{"formula": "SbGaSe2Te", "sg": "R3m", "case": "two-dimensional (2D) nanosheet, 3L", "xc": "PBE+D3(BJ)", "remark": "doubtful", "electron work function [eV]": 4.2}
{"formula": "wurtzite Si0.5Ge0.5", "case": "neutral Ge-on-Si antisite defect, 36-atom supercell, Ge-rich conditions", "xc": "PET-MAD-S 1.6 (machine-learned potential)", "formation enthalpy [eV]": 0.0}